Simulation summary

According to HSE06 ΔSCF on r2SCAN+rVV10 geometries, a C atom (in a molecule with no bond to the surface; bonded to 3 H and C; one of 2 alike) of intact adsorbed Hf(MeCp)2Me(OMe) on surface-hydroxylated (0001) α-Al2O3 (areal density of bridging OH = 15.3 nm⁻²) (coverage 0.73 × 10¹⁴ cm⁻²) (remark: not checked against measurements) has a core-level C 1s binding-energy shift (relative to C bonded to 3 H and C in gaseous Hf(MeCp)2Me(OMe)) of -1.00 eV.

According to HSE06 ΔSCF on r2SCAN+rVV10 geometries, a C atom (in a molecule with no bond to the surface; bonded to 3 H and N; one of 2 alike) of intact adsorbed SiH3(NMe2) on hydroxylated α-cristobalite SiO2(101) (single silanols, 4.9 OH/nm²) (coverage 0.61 × 10¹⁴ cm⁻²) (remark: not checked against measurements) has a core-level C 1s binding-energy shift (relative to C bonded to 3 H and N in gaseous SiH3(NMe2)) of -0.05 eV.